Simulation summary

Compound & Symmetry & Method & Result \\
\hline
Au(SeH)Se & C2/m, no. 12 & r²SCAN+rVV10 & R(450 nm) 37 %; R(550 nm) 42 %; R(633 nm) 45 %; R(650 nm) 45 % \\
KMoO3F & P21/m & r²SCAN & b-axis hole effective mass 4.3 m₀ \\
YPtAs & P6$_{3}$/mmc, no. 194 & r²SCAN & bare intraband plasma frequency ħω_p 3.02 eV; lowest bare plasma energy over all polarisations 2.76 eV; energy of the lowest-lying plasmon 14.44 eV; solar absorptivity of the opaque material 53 %; visible light transmittance of a 10 nm film 31 %; width of the hyperbolic frequency range 0.00 eV \\
Mg2Pt & Pnma & r²SCAN & ρλ figure of merit along the worst transport axis 14.4 ×10⁻¹⁶ Ω m² \\
TaSeO$_{5}$ & P1, no. 1 & r²SCAN & DOS effective mass m$_{d}$* of the conduction band 2.3 m₀; CB effective density of states at 300 K 8.8e+19 cm^-3; energy difference between the first and second conduction bands 0.39 eV; hole effective mass 7.5 m₀; m*$_{DOS}$,h 7.9 m₀; hole effective density of states (Nv) at 300 K 5.6e+20 cm^-3 \\
BiV$_{2}$O$_{6}$ & P$\bar{1}$, no. 2 & r²SCAN+U & elastic stiffness constant C$_{44}$ 81.0 GPa; elastic stiffness constant C$_{55}$ 62.4 GPa; elastic stiffness constant C$_{66}$ 75.7 GPa; elastic stiffness constant C$_{14}$ -1.8 GPa; elastic stiffness constant C$_{15}$ -12.5 GPa; elastic stiffness constant C$_{16}$ 11.8 GPa \\
Rb$_{4}$CeDy$_{3}$S$_{8}$ & R$\bar{3}$m, no. 166 & r²SCAN+rVV10 & number of electrons in occupied 3p states per S atom 4.9; barycentre of the filled part of the S 3p band referenced to the valence band edge E$_{v}$ -3.30 eV \\
RhPd7Cu4 & P-1 & r²SCAN & average Bader volume per Rh atom 14.7 Å³; average Bader volume per Pd atom 15.1 Å³; average Bader volume per Cu atom 11.3 Å³ \\
Ge(N$_{2}$H$_{6}$)F$_{6}$·H$_{2}$O & Pnma, no. 62 & r²SCAN+rVV10 & ΔE(VB1–VB2) 0.00 eV \\
Mg2NiPt & I4/mmm & r²SCAN & abs. cross section per particle volume (small sphere in water, 400–700 nm) 20 μm²/μm³; abs. cross section per particle volume (small sphere in water, 700–1350 nm) 4.4 μm²/μm³ \\
Y$_{4}$RuSe$_{3}$ & Cmmm, no. 65 & r²SCAN & average imaginary part of the interband relative permittivity (800–2500 nm) 6.1 \\
HfMn$_{2}$Ga$_{4}$ & I4/mmm, no. 139 & r²SCAN & electric field gradient V$_{zz}$ at Hf 13.7 ×10²¹ V/m²; EFG asymmetry (Hf) 0.01; Hf quadrupolar coupling constant C$_{Q}$ (absolute value) 1116 MHz; highest ν$_{NQR}$(Hf) 239 MHz; electric field gradient V$_{zz}$ at Mn -5.57 ×10²¹ V/m²; EFG asymmetry (Mn) 0.03 \\
Fr$_{2}$KPdF$_{6}$ & I4/mmm, no. 139 & HSE06 & calculated energy gap 2.9 eV \\
RbIF6 & R-3 & r²SCAN & in-plane (ab) hole effective mass 16 m₀; hole effective mass along c 7.3 m₀ \\
Y$_{6}$CS$_{2}$ & C2/m, no. 12 & r²SCAN+rVV10 & elastic stiffness constant C$_{44}$ 30.5 GPa; elastic stiffness constant C$_{55}$ 43.1 GPa; elastic stiffness constant C$_{66}$ 36.3 GPa; elastic stiffness constant C$_{15}$ -8.0 GPa; elastic stiffness constant C$_{25}$ 4.9 GPa; elastic stiffness constant C$_{35}$ 9.5 GPa \\
Mg$_{4}$Au$_{5}$Sb & P4/mmm, no. 123 & r²SCAN & real dielectric function ε$_{1}$(633 nm) -24; ε″(633 nm) 18 \\